Computed values

We ran HSE06 on ZrCrAs (Pnma) and found that its magnetic moment is 0.00 μB/atom.

We ran PBEsol on Cs2PoI6 (Fm-3m) (under biaxial strain of +4.5% in the (110) plane) and found that its mean electronic relative permittivity is 4.922 and its long-wavelength refractive index (mean over directions) is 2.219.